A recoiling B atom in BN (F-43m) (bonded to 4 N, 184-atom cell at 0 K, kicked along [-1 0.15 0.55], 46° from pointing at a bonded neighbour, on a line that passes 0.7 Å from the N atom 2.9 Å ahead, one trajectory after a recoil of 97.2 eV) was studied in RPBE on r2SCAN geometries (remark: not checked against measurements), where its total formation energy of the relaxed residual defects equals 15.28 eV.